Simulation summary

| Compound | Symmetry | System | Functional | Remark | Surface energy [J/m2] | lab value |
|---|---|---|---|---|---|---|
| NbPt2Pd6 | C2/m | (001) surface, 5.9 Å film | PET-OMAD-S (machine-learned potential) | - | 1.70 | - |
| Y3RhPd2InSn2 | Amm2 | (010) surface, 6.6 Å film | DFT (PBEsol) | - | 1.45 | - |
| Sc2SbBi | Pbcm | (010) surface, 3.6 Å film | DFT (LDA) | doubtful: it includes the strain energy of another functional's geometry | 0.88 | - |
| cubic calcium fluoride(311) | - | 6.5-Å-thick slab | DFT (r2SCAN) | - | 1.02 | CaF2 (fluorite, Fm-3m): surface energy = 0.45 J/m² (controlled cleavage) |
| InAl2As3(010) | Cc | 18.5-Å-thick slab | r2SCAN+D4 | - | 0.83 | - |
| ScZnSn | Pnma | (010) surface, 6.4 Å film | hybrid DFT (HSE06) | doubtful: it includes the strain energy of another functional's geometry | 1.00 | - |
| Pt2PdSi4 | R-3m | (10-11) surface, 9.9 Å film | hybrid DFT (HSE06) | doubtful: it includes the strain energy of another functional's geometry | 1.08 | - |
| CdSnGe2O6(001) | C2/c | 10.5-Å-thick slab | hybrid DFT (HSE06) | doubtful: it includes the strain energy of another functional's geometry | 0.42 | - |